Calculated properties

Q: What does r2SCAN+rVV10 give for C2H7O8PSr in P2_1/c?
A: The 11 component of the elastic stiffness tensor in Voigt notation is 46.3 GPa, the 12 component of the elastic stiffness tensor in Voigt notation is 33.9 GPa, the 13 component of the elastic stiffness tensor in Voigt notation is 31.0 GPa, the 22 component of the elastic stiffness tensor in Voigt notation is 68.4 GPa, the 23 component of the elastic stiffness tensor in Voigt notation is 37.4 GPa and the 33 component of the elastic stiffness tensor in Voigt notation is 104 GPa.

Task: estimate the DFT-r2SCAN result for Y2NiGa in P2_1/m.
Answer: 46 component of the elastic stiffness tensor in Voigt notation 4.6 GPa

Q: What does DFT-r2SCAN give for AgVTeO6 in P-31c?
A: The 11 component of the elastic stiffness tensor in Voigt notation is 225 GPa, the 12 component of the elastic stiffness tensor in Voigt notation is 144 GPa, the 13 component of the elastic stiffness tensor in Voigt notation is 40.0 GPa, the 33 component of the elastic stiffness tensor in Voigt notation is 70.6 GPa, the 44 component of the elastic stiffness tensor in Voigt notation is 13.4 GPa and the 15 component of the elastic stiffness tensor in Voigt notation is 1.8 GPa.

Task: estimate the r2SCAN+U result for MgNiF5 in P2_1/c.
Answer: 11 component of the elastic stiffness tensor in Voigt notation 104 GPa, 12 component of the elastic stiffness tensor in Voigt notation 70.6 GPa, 13 component of the elastic stiffness tensor in Voigt notation 31.9 GPa, 22 component of the elastic stiffness tensor in Voigt notation 170 GPa, 23 component of the elastic stiffness tensor in Voigt notation 47.5 GPa and 33 component of the elastic stiffness tensor in Voigt notation 110 GPa

Q: What does DFT-r2SCAN give for Na2Si2S5 in Cmcm?
A: The 44 component of the elastic stiffness tensor in Voigt notation is 5.4 GPa, the 55 component of the elastic stiffness tensor in Voigt notation is 2.9 GPa and the 66 component of the elastic stiffness tensor in Voigt notation is 5.4 GPa.

Task: estimate the DFT-r2SCAN result for CaSn(AsO4)2 in C2/m.
Answer: 44 component of the elastic stiffness tensor in Voigt notation 59.7 GPa, 55 component of the elastic stiffness tensor in Voigt notation 49.3 GPa, 66 component of the elastic stiffness tensor in Voigt notation 32.8 GPa, 15 component of the elastic stiffness tensor in Voigt notation -24.3 GPa, 25 component of the elastic stiffness tensor in Voigt notation -14.7 GPa and 35 component of the elastic stiffness tensor in Voigt notation -11.2 GPa

Task: estimate the DFT-r2SCAN result for Er2MnC4 in P-1.
Answer: 44 component of the elastic stiffness tensor in Voigt notation 74.2 GPa, 55 component of the elastic stiffness tensor in Voigt notation 61.0 GPa, 66 component of the elastic stiffness tensor in Voigt notation 58.0 GPa, 14 component of the elastic stiffness tensor in Voigt notation 8.6 GPa, 15 component of the elastic stiffness tensor in Voigt notation -2.2 GPa and 16 component of the elastic stiffness tensor in Voigt notation 9.1 GPa

Task: estimate the DFT-r2SCAN result for Sr7Sn3N2 in Cmmm.
Answer: 11 component of the elastic stiffness tensor in Voigt notation 87.0 GPa, 12 component of the elastic stiffness tensor in Voigt notation 20.6 GPa, 13 component of the elastic stiffness tensor in Voigt notation 19.8 GPa, 22 component of the elastic stiffness tensor in Voigt notation 66.4 GPa, 23 component of the elastic stiffness tensor in Voigt notation 23.2 GPa and 33 component of the elastic stiffness tensor in Voigt notation 88.8 GPa

Q: What does DFT-r2SCAN give for Ca2PtO4 in Pbam?
A: The 44 component of the elastic stiffness tensor in Voigt notation is 57.0 GPa, the 55 component of the elastic stiffness tensor in Voigt notation is 64.3 GPa and the 66 component of the elastic stiffness tensor in Voigt notation is 60.8 GPa.

Q: What does r2SCAN+rVV10 give for C3H7O8Yb in P-1?
A: The 11 component of the elastic stiffness tensor in Voigt notation is 160 GPa, the 12 component of the elastic stiffness tensor in Voigt notation is 10.8 GPa, the 13 component of the elastic stiffness tensor in Voigt notation is 30.5 GPa, the 22 component of the elastic stiffness tensor in Voigt notation is 28.5 GPa, the 23 component of the elastic stiffness tensor in Voigt notation is 14.0 GPa and the 33 component of the elastic stiffness tensor in Voigt notation is 39.2 GPa.

Q: What does DFT-r2SCAN give for MnFe2B4 in Immm?
A: The 11 component of the elastic stiffness tensor in Voigt notation is 350 GPa, the 12 component of the elastic stiffness tensor in Voigt notation is 127 GPa, the 13 component of the elastic stiffness tensor in Voigt notation is 146 GPa, the 22 component of the elastic stiffness tensor in Voigt notation is 513 GPa, the 23 component of the elastic stiffness tensor in Voigt notation is 121 GPa and the 33 component of the elastic stiffness tensor in Voigt notation is 469 GPa.

Task: estimate the r2SCAN+rVV10 result for C10H6Cl4O2P2 in P2_1.
Answer: 46 component of the elastic stiffness tensor in Voigt notation 1.8 GPa